With r2SCAN meta-GGA, we obtain for a neutral Mg vacancy (next to 4 Mg and 12 Ni) in Mg3Ni8Sn (Cm) (36-atom cell) a mean outward shift of the defect site's first shell of neighbours of -0.031 Å and a largest shift of a host atom of 0.303 Å.

Calculations on a neutral Ca vacancy (site 2 of 2) in Ca3Pt4Ga4 (No. 121) (33-atom cell) with r2SCAN meta-GGA yield a mean outward shift of the defect site's first shell of neighbours of -0.054 Å and a largest shift of a host atom of 0.388 Å.

Calculations on a neutral Cu vacancy in IrCu2Al3 (No. 123) (24-atom cell) with r2SCAN meta-GGA yield a mean outward shift of the defect site's first shell of neighbours of -0.034 Å and a largest shift of a host atom of 0.078 Å.

Calculations on a neutral Se vacancy (site 1 of 8) in TaNbW2Se8 (No. 156) (36-atom cell) with r2SCAN+rVV10 yield a mean outward shift of the defect site's first shell of neighbours of 0.468 Å and a largest shift of a host atom of 1.653 Å.

With r2SCAN meta-GGA, we obtain for a neutral Ga vacancy (site 2 of 5) in Ga5AlP2As4 (No. 156) (36-atom cell) a mean outward shift of the defect site's first shell of neighbours of -0.119 Å and a largest shift of a host atom of 0.295 Å.

With r2SCAN meta-GGA, we obtain for a neutral Y vacancy (site 1 of 2) in Y3Sc2In3N8 (No. 12) (32-atom cell) a mean outward shift of the defect site's first shell of neighbours of 0.120 Å and a largest shift of a host atom of 0.158 Å.

Calculations on a neutral Te vacancy (4-fold site) in Y2PbTe4 (P-1) (35-atom cell) with DFT (PBEsol) yield a mean outward shift of the defect site's first shell of neighbours of 0.105 Å and a largest shift of a host atom of 0.222 Å.

Calculations on neutral Nb on the Rh site (site 4 of 4) in ScNb2Rh9 (No. 123) (48-atom cell) with r2SCAN meta-GGA yield a mean outward shift of the defect site's first shell of neighbours of 0.035 Å and a largest shift of a host atom of 0.237 Å.

Calculations on a neutral Al vacancy in Sc3InAl2N6 (P-3m1) (48-atom cell) with r2SCAN meta-GGA yield a mean outward shift of the defect site's first shell of neighbours of 0.123 Å and a largest shift of a host atom of 0.127 Å.

With r2SCAN meta-GGA, we obtain for a neutral La vacancy (14-fold site) in La5In2As (No. 140) (32-atom cell) a mean outward shift of the defect site's first shell of neighbours of -0.133 Å and a largest shift of a host atom of 0.385 Å.

Calculations on a neutral As vacancy (site 1 of 2) in Sc2As (P-62m) (27-atom cell) with r2SCAN meta-GGA yield a mean outward shift of the defect site's first shell of neighbours of -0.061 Å and a largest shift of a host atom of 0.195 Å.

Calculations on a neutral Ni vacancy (4-fold site) in AuNi5Se8 (No. 216) (28-atom cell) with r2SCAN meta-GGA yield a mean outward shift of the defect site's first shell of neighbours of 0.121 Å and a largest shift of a host atom of 0.123 Å.

With r2SCAN meta-GGA, we obtain for a neutral Au vacancy (site 4 of 7) in Au14CuIn (No. 38) (32-atom cell) a mean outward shift of the defect site's first shell of neighbours of -0.055 Å and a largest shift of a host atom of 0.111 Å.

With r2SCAN meta-GGA, we obtain for a neutral N vacancy (site 2 of 3) in WMo4N5 (P-6m2) (40-atom cell) a mean outward shift of the defect site's first shell of neighbours of -0.027 Å and a largest shift of a host atom of 0.106 Å.

With DFT (PBEsol), we obtain for a neutral Cl vacancy (4-fold site) in KNa2SbCl6 (No. 146) (30-atom cell) a mean outward shift of the defect site's first shell of neighbours of -0.097 Å and a largest shift of a host atom of 1.250 Å.

With r2SCAN meta-GGA, we obtain for neutral Ca on the Ba site in BaCaAu2 (No. 225) (32-atom cell) a mean outward shift of the defect site's first shell of neighbours of -0.231 Å and a largest shift of a host atom of 0.231 Å.

With r2SCAN meta-GGA, we obtain for neutral Na on the In site in NaCd2InS4 (No. 121) (32-atom cell) a mean outward shift of the defect site's first shell of neighbours of 0.213 Å and a largest shift of a host atom of 0.217 Å.

With r2SCAN meta-GGA, we obtain for a neutral Te vacancy (site 1 of 2) in Y8SiBi3Te4 (No. 166) (32-atom cell) a mean outward shift of the defect site's first shell of neighbours of 0.062 Å and a largest shift of a host atom of 0.065 Å.

With r2SCAN meta-GGA, we obtain for a neutral La vacancy (9-fold site) in La8Sn5P (I-4) (28-atom cell) a mean outward shift of the defect site's first shell of neighbours of -0.024 Å and a largest shift of a host atom of 0.478 Å.

Calculations on a neutral Bi vacancy (site 1 of 2) in InBi4Te7 (No. 164) (36-atom cell) with r2SCAN+D3(BJ) yield a mean outward shift of the defect site's first shell of neighbours of 0.027 Å and a largest shift of a host atom of 0.305 Å.

With r2SCAN meta-GGA, we obtain for a neutral Al vacancy in HfAuAl (No. 187) (36-atom cell) a mean outward shift of the defect site's first shell of neighbours of -0.136 Å and a largest shift of a host atom of 0.195 Å.

With r2SCAN+D3(BJ), we obtain for a neutral I vacancy in NbVI6 (P-31m) (24-atom cell) a mean outward shift of the defect site's first shell of neighbours of 0.417 Å and a largest shift of a host atom of 0.539 Å.

With r2SCAN meta-GGA, we obtain for a neutral Ge vacancy (site 3 of 5) in Zr4AlGe7 (No. 5) (48-atom cell) a mean outward shift of the defect site's first shell of neighbours of -0.015 Å and a largest shift of a host atom of 0.097 Å.

With r2SCAN meta-GGA, we obtain for neutral Sb on the P site in Al5PSb4 (No. 82) (40-atom cell) a mean outward shift of the defect site's first shell of neighbours of 0.219 Å and a largest shift of a host atom of 0.220 Å.